{"formula": "clean TiN(100) versus amorphous Al2O3 with a surface OH density of 7.2 per nm²", "case": "initial uptake of MoOCl4 after the inhibitor pyridine (100 Pa; a full layer wherever it stays), precursor at 10 Pa", "xc": "transition-state theory on optB88-vdW//r²SCAN+rVV10 (no better than guessing on published processes)", "remark": "r2SCAN+rVV10 missed its lab check on sticking probabilities; first steps on ideal surfaces, not a film's selectivity; one patch of a glass that a learned potential made; the limits are for a further step that takes 1 s or no time; the slab has a lower form; this approach missed its lab check on selectivity; uptake on TiN(100) may be too high", "lower limit of log10 of the uptake rate on TiN(100) over that on Al2O3 (550 °C)": -4.8, "upper limit of log10 of the uptake rate on TiN(100) over that on Al2O3 (550 °C)": 0.0}